First-principles data

PBEsol ΔSCF on r²SCAN+rVV10 geometries run on AlN(0001) with a 3:4 ratio of adsorbed F to top-layer Al, surface Al atom (bonded to F and 3 N; 1.7 Å below the adsorbate-free surface's top heavy atom; one of 3 alike) beside intact adsorbed SiMe3Cl, coverage 1.00 per nm² (remark: its lab check passed, but had no case like this; the slab has an unscreened polarization field; the slab's own field lowers the top's lines by roughly 0.55 eV against the substrate's; its calibration, in a metal, may not carry over; at best metastable, as a reacted form is lower; a bond of the surface opens) finished: Al 2p3/2 binding energy (referenced to the vacuum level of the adsorbate-free surface, calibrated to one measured line) = 79.56 eV